Calculated properties

With PBEsol, we obtain for KFrCl2 (#166) (remark: without LO-TO splitting) a top zone-centre optical mode of 143 cm-1. With EAM (force field), we obtain for Cu4ZrMg3 (#166) (remark: without LO-TO splitting) a top zone-centre optical mode of 294 cm-1. Calculations on InGaSSe2 (R3m) with vdW-DF2 (remark: without LO-TO splitting) yield a top zone-centre optical mode of 346 cm-1. Calculations on Al5NiCoRu3 (#99) with MACE-MPA-0 (machine-learned potential) (remark: without LO-TO splitting) yield a top zone-centre optical mode of 352 cm-1. Calculations on In3CuLa (#107) with PET-OMAD-S (machine-learned potential) (remark: without LO-TO splitting) yield a top zone-centre optical mode of 218 cm-1. With PET-OMat-S (machine-learned potential), we obtain for Ga4NiCo2Ir (#166) (remark: without LO-TO splitting) a top zone-centre optical mode of 215 cm-1. Calculations on Zn2ZrMg (#123) with PBEsol (remark: without LO-TO splitting) yield a top zone-centre optical mode of 242 cm-1. Calculations on Y3PtAu2In3 (P-62m) with PBEsol (remark: without LO-TO splitting) yield a top zone-centre optical mode of 174 cm-1. With PET-OMAD-S (machine-learned potential), we obtain for Al6CuLa2Si4 (#166) (remark: without LO-TO splitting) a top zone-centre optical mode of 386 cm-1. Calculations on V2MgO2F8 (#12) with MACE-MPA-0+D3(BJ) (machine-learned potential) (remark: without LO-TO splitting) yield a top zone-centre optical mode of 1056 cm-1. Calculations on GaAu2Y3Mg3 (#189) with MACE-MPA-0 (machine-learned potential) (remark: without LO-TO splitting) yield a top zone-centre optical mode of 248 cm-1. With PBEsol, we obtain for Cu2AuPd2 (#12) (remark: without LO-TO splitting) a top zone-centre optical mode of 219 cm-1.